Calculated properties

DFT (PBEsol) gives Sn(V) in L12 VRh3 (substituted fraction x = 1/8) a ΔE_sub of 0.29 eV.
HSE06 hybrid DFT gives Na(Al) (site 1 of 2) in SrAl4O7 (C2/c) (substituted fraction x = 1/8) a ΔE_sub of 8.68 eV.
r2SCAN+SOC predicts that Hg(Cd) in Y2CdGe2 (P4/mbm) (substituted fraction x = 1/6) has a ΔE_sub of 0.10 eV.
r2SCAN+D3(BJ) predicts that As(Se) (next to 2 Pd and 1 Sn) in PdSnSe4 (C2/m) (substituted fraction x = 1/24) has a ΔE_sub of 0.88 eV.
r2SCAN+D3(BJ) predicts that Bi substituting for Te (site 2 of 7) in Cd2Hg2Zn3Te7 (Cm) (1 in 21) (remark: doubtful: it includes the strain energy of another functional's geometry) has a ΔE_sub of 1.85 eV.
DFT (PBEsol) predicts that Sb(Ge) (site 2 of 3) in ordered Sn0.375Ge0.625 (Fmm2) (substituted fraction x = 1/20) has a ΔE_sub of 0.31 eV.
r2SCAN meta-GGA predicts that Cd(Ag) in Ba2AgZn3 (Fmmm) (substituted fraction x = 1/4) has a ΔE_sub of -0.05 eV.
r2SCAN meta-GGA predicts that Bi(Mg) in MgAl2O4 (Cmcm) (substituted fraction x = 1/10) has a ΔE_sub of 10.25 eV.
SevenNet-l3i5 (machine-learned potential) predicts that Ni(Au) in AuCu5Zn2 (Pbam) (substituted fraction x = 1/4) has a ΔE_sub of -0.04 eV.
HSE06 hybrid DFT predicts that In substituting for Fe (15-fold site) in Fe5Si3 (P63/mcm) (1 in 20) has a ΔE_sub of 2.00 eV.
BEEF-vdW gives Zr(V) in VCo3 (Pm-3m) (substituted fraction x = 1/8) a ΔE_sub of 0.22 eV.
DFT (PBEsol) gives As substituting for Al in 2H-CuAlO2 (P63/mmc) (1 in 8) a ΔE_sub of 6.87 eV.
DFT (PBEsol) gives Ag(Mg) (next to 6 Mg and 8 Y) in Mg3Y4Ga (P4/mmm) (substituted fraction x = 1/12) a ΔE_sub of -0.28 eV.
r2SCAN+D3(BJ) gives Hf(Ti) in Ti2GeO6 (P42/mnm) (substituted fraction x = 1/8) (remark: doubtful: it includes the strain energy of another functional's geometry) a ΔE_sub of -0.96 eV.
r2SCAN+rVV10 predicts that Bi(Cu) in chalcopyrite CuBS2 (substituted fraction x = 1/8) has a ΔE_sub of 6.02 eV.
DFT-LDA predicts that Sb(Si) (site 3 of 4) in SnSi2N4 (Pm) (substituted fraction x = 1/8) (remark: doubtful: it includes the strain energy of another functional's geometry) has a ΔE_sub of 6.83 eV.
HSE06 hybrid DFT predicts that Hf(Y) in Mg5La2Y (C2/m) (substituted fraction x = 1/4) has a ΔE_sub of 1.27 eV.
PET-OMat-S (machine-learned potential) gives Fe(Co) in Ru2CoCu2Al5 (P4mm) (substituted fraction x = 1/4) a ΔE_sub of 0.44 eV.
PET-OMat-S (machine-learned potential) predicts that Fe(Mn) in Cs2MnSnTe4 (P-1) (substituted fraction x = 1/4) has a ΔE_sub of 0.89 eV.
r2SCAN+SOC gives In(Ge) in YTaGe (P4/nmm) (substituted fraction x = 1/8) a ΔE_sub of 1.53 eV.
PET-OMat-S (machine-learned potential) gives Sn(In) in DyCu4In (F-43m) (substituted fraction x = 1/4) a ΔE_sub of 0.18 eV.
rVV10 gives Fe(Mo) (site 1 of 2) in ordered W0.5Mo0.5Se0.5Te1.5 (P3m1) (substituted fraction x = 1/6) a ΔE_sub of 1.51 eV.
PET-OMAD-S (machine-learned potential) gives Si(N) (next to 1 Al, 4 Sc and 1 Y) in YSc2AlN4 (Cmmm) (substituted fraction x = 1/16) a ΔE_sub of 6.70 eV.
DFT (PBEsol) gives B(P) (site 2 of 2) in alpha-CdP2 (substituted fraction x = 1/16) a ΔE_sub of 1.89 eV.
r2SCAN+rVV10 gives Pb(Zn) (site 1 of 2) in black ZnP2 (substituted fraction x = 1/16) a ΔE_sub of 3.03 eV.
MS-B86bl predicts that Ti(Cr) in CuAl2-type Cr2B (substituted fraction x = 1/16) (remark: doubtful: it includes the strain energy of another functional's geometry) has a ΔE_sub of -0.19 eV.
MACE-MPA-0 (machine-learned potential) gives Au(Pt) in IrPtCuAl (F-43m) (substituted fraction x = 1/8) a ΔE_sub of 1.00 eV.
r2SCAN+D3(BJ) gives Sn(Ta) in cubic perovskite KTaO3 (substituted fraction x = 1/8) (remark: doubtful: it includes the strain energy of another functional's geometry) a ΔE_sub of 6.77 eV.
DFT (PBEsol) predicts that P(Se) (site 1 of 7) in Cd5Zn2Se7 (Cm) (substituted fraction x = 1/21) has a ΔE_sub of 1.91 eV.
WC predicts that Ti substituting for In in chalcopyrite AgInSe2 (I-42d) (1 in 8) (remark: doubtful: it includes the strain energy of another functional's geometry) has a ΔE_sub of -0.61 eV.
DFT (PBEsol) predicts that P(As) in LaPtAs (P63/mmc) (substituted fraction x = 1/12) has a ΔE_sub of -0.33 eV.
r2SCAN meta-GGA gives Ag(Cu) in CaCu3Ir4O12 (Im-3) (substituted fraction x = 1/6) a ΔE_sub of 1.45 eV.